formula; space group; case; functional; result
Ta4Ga3Al; Pmm2; -; r²SCAN; "DOS within ~0.2 eV of EF 0.221 states/eV per atom; VRH shear modulus G 79.22 GPa; Young's modulus E in the Hill approximation 207.3 GPa; VRH Poisson's ratio 0.308; aggregate compressional wave velocity VP 4.825 km/s; transverse sound velocity vt of the polycrystalline aggregate 2.541 km/s"
TaRhCo2; P4/mmm; -2% biaxial strain in the (100) plane; GGA-PBEsol; mean atomic volume 12 A^3/atom
CaYCu4; F-43m; -; r²SCAN; E_form -0.1 eV per atom
tetragonal BaCeCo2O6; #123; P = 6 GPa; GGA-PBEsol; "DOS within ~0.2 eV of EF 0.771 states/eV per atom; spin polarization ratio near the Fermi energy -62.17 %; maximum atom-resolved spin moment 0.863 μ_B"
tetragonal Sc5Ag4Si; #123; -; GGA-PBEsol; mean atomic volume 19 A^3/atom
trigonal MgCd2Zn3S6; #156; biaxially strained by +2% in the (11-20) plane; evGW@r2SCAN; calculated band-gap energy 2.8 eV
orthorhombic Y8P4TeSe3; #44; P = 0.5 GPa; AM05; DOS within ~0.4 eV of EF 0.363 states/eV per atom
tetragonal Ti4RuFe3; #139; P = 4 GPa; r²SCAN; mean atomic volume 13 A^3/atom